Computed values

Mg2Cd4S3Se3 (P3m1, No. 156); r2SCAN meta-GGA; ΔHf -1.02 eV atom⁻¹
SrAsFeMnO6 (R3, No. 146); DFT (PBE); atomic volume 12.3 Å3/atom
BaAlPO3F2 (P-62c, No. 190); SevenNet-l3i5 (machine-learned potential) (remark: doubtful: it relaxed to a cell whose proportions differ from the given one's by over 8%); ΔHf -2.55 eV atom⁻¹
ordered InSe0.5S0.5 (Cm, No. 8); DFT-LDA (remark: doubtful: it includes the strain energy of another functional's geometry); ΔE relative to the Cm ordered structure (39% unlike pairs) 1.715 meV per atom
Ge2Si9C (P3m1, No. 156); PET-MAD-S 1.6 (machine-learned potential); Voigt–Reuss–Hill shear modulus 58.44 GPa; Young's modulus (Voigt–Reuss–Hill average) 144.8 GPa; C11 169.7 GPa; C12 57.07 GPa; C13 39.58 GPa; C33 222.0 GPa
Cu3Zn2 (R-3m), +3% biaxial strain in the (0001) plane; DFT (PBE) (remark: doubtful); mean density of states in a window of roughly ±0.2 eV centred on EF 0.357 states/eV per atom
GeBi2Sb2Te7 (P3m1, No. 156), -1.6% biaxial strain in the (0001) plane; rev-vdW-DF2; harmonic average of the effective mass of holes over crystal directions 0.065 m₀; strain-induced change in total energy 3.552 meV per atom; mean in-plane stress σ∥ (positive = tensile) -1.115 GPa
BaRu2As2 (I4/mmm, No. 139), at 20 GPa; DFT (PBE); mean density of states in a window of roughly ±0.2 eV centred on EF 0.369 states/eV per atom